Calculated properties

We ran r²SCAN on PtIn6Si2O9 (Fm-3m) and found that its Si–O nearest-neighbor distance is 1.64 Å, its In–O nearest-neighbor distance is 2.34 Å and its Pt–In nearest-neighbor distance is 2.60 Å.
We ran r²SCAN on SrCaO4 (C2/m, No. 12) and found that its first-neighbor distance r(O–O) is 1.48 Å, its Ca–O nearest-neighbor distance is 2.34 Å and its Sr–O nearest-neighbor distance is 2.50 Å.